DFT results

[HISS] AgCuGa2Se2Te2 (C2): computed band gap Eg = 1.67 eV
[r²SCAN+SOC] V₄AuSnC₂ (P-6m2): volume per atom = 12.8 Å³ per atom